With PET-OMat-S (machine-learned potential), we obtain for ordered Mg0.25Zn0.75S0.25Te0.75 (Amm2, orthorhombic) (-1% uniaxial strain parallel to [100]) an energy relative to the unstrained cell of 0.458 meV/atom and a uniaxial stress, positive in tension of -0.517 GPa.

Calculations on X2-O5Sc2Si (C2/c, monoclinic) (-0.75% biaxial strain parallel to (001)) with rigid-ion Morse (force field) yield an energy relative to the unstrained cell of 1.222 meV/atom and a mean in-plane stress, positive in tension of -2.180 GPa.

Calculations on thortveitite-type Ge2In2O7 (-1.2% biaxial strain parallel to (100)) with MACE-MPA-0 (machine-learned potential) yield an energy relative to the unstrained cell of 2.140 meV/atom and a mean in-plane stress, positive in tension of -2.135 GPa.

Calculations on In7Pb5 (Pmm2, orthorhombic) (+1.5% biaxial strain parallel to (001)) with hybrid DFT (HSE06) (remark: doubtful) yield an energy relative to the unstrained cell of 1.546 meV/atom.